We ran HSE on rhombohedral TiSi₂C₃ [R3m, #160] and found that its magnetic moment is 0.00 μB per atom. We ran r²SCAN on rhombohedral HfTaC₂ [R3̄m, #166] and found that its phonon-limited resistivity at 300 K along the best direction in r2SCAN is 15.27 μΩ cm, its ratio of the highest to the lowest resistivity by direction in r2SCAN is 1.11, its phonon-limited resistivity at 77 K by Ziman's formula in r2SCAN is 2.03 μΩ cm, its rise of the phonon-limited resistivity with temperature at 300 K in r2SCAN is 0.440 % per K, its Drude lifetime of the electrons at 300 K in r2SCAN is 7.2 fs and its plasma energy in r2SCAN is 6.45 eV. We ran PBEsol, with HSE06's band energies on rhombohedral SrSnN₂ [R3̄m, #166] (carriers: electrons) and found that its acoustic phonons' share of the electrons' resistance, to the nearest 5% is 0.00 % and its electrons' density-of-states mass on HSE06's bands is 0.18 mₑ. We ran DD-r2SCANH with spin-orbit coupling on tetragonal HgGaAlSiAs₄ [I4̄, #82] and found that its computed band gap is 1.34 eV.